DFT results

In the lab, SiO2 (amorphous) shows an electron affinity of 0.9 eV (300 K, approximate). Within HSE06+D3(BJ), the (0001) surface plane of α-quartz SiO2 (thickness t = 9.1 Å) is found to have an electron affinity of 4.2 eV.
Within DFT-LDA, the (010) surface plane of Sb4Se3Te3 (C2/m) (thickness t = 8.3 Å) is found to have an electron affinity of 4.1 eV.
A 2D form of SnGeSe2 (P2_1/m) (number of layers: 2) was studied in DFT (PBEsol), where its electron affinity equals 4.1 eV.
Within PBE0@PBE, a sheet of WMoTe4 (Cm) (1 layer) is found to have an electron affinity of 3.0 eV.
The (10-10) surface plane of 4H-SiC (d_slab = 8.0 Å, hydrogen termination) was studied in r2SCAN meta-GGA, where its electron affinity equals 2.1 eV.
Within DFT (PBE), the (001) surface of Na2S (Pnma) (4.2 Å film) is found to have an electron affinity of 1.4 eV.
In the lab, PbS (Fm-3m) shows an electron affinity of 4.6 eV (300 K). The (110) surface plane of B1 PbS (thickness t = 4.3 Å) was studied in r2SCAN meta-GGA, where its electron affinity equals 3.0 eV.
The (11-20) surface of In2GaAlN4 (P3m1) (8.4 Å film) was studied in DFT (PBE), where its electron affinity equals 4.6 eV.